compound; space group; case; functional; remark; result
Ge5Si11; Cm; Si vacancy, site 2a at 1.0 0 0.5; HSE06 hybrid DFT; -; "(0/-1) charge transition level above the VBM 0.59 eV; (0/-1) charge transition level below the CBM 0.46 eV; (-1/-2) charge transition level above the VBM 0.89 eV; (-1/-2) charge transition level below the CBM 0.16 eV"
Al3InSb4; P-43m; Sb interstitial (Sb_i); r²SCAN+rVV10 with HSE06 band edges; -; "(+1/0) charge transition level above the VBM 0.78 eV; (+1/0) charge transition level below the CBM 0.72 eV; (0/-1) charge transition level above the VBM 0.90 eV; (0/-1) charge transition level below the CBM 0.60 eV"
LaGaOS2; Pbcm; Mg on Ga's site; HSE06 hybrid DFT; further charges may be stable; "(0/-1) charge transition level above the VBM 0.44 eV; (0/-1) charge transition level below the CBM 2.60 eV"
CaSnO3; Pnma; Ca vacancy; HSE06 hybrid DFT; further charges may be stable; "(+2/-2) charge transition level above the VBM 1.42 eV; (+2/-2) charge transition level below the CBM 2.76 eV"